First-principles data

According to PBEsol on HSE06 geometries, Al on Si's site next to interstitial Ni in diamond cubic Si (space group Fd-3m) (charge 0, spin 1/2, about Cs symmetry, nucleus: Ni with 5 Si at 2.31 to 2.38 Å and 1 Al at 2.36 Å, part of the defect and with the most spin) (remark: transition-metal guests' couplings missed their lab check; much of the isotropic part may be the PAW potential's error; the orbital term is left out, and may be large) has an isotropic ⁶¹Ni hyperfine coupling a of 22.1 MHz.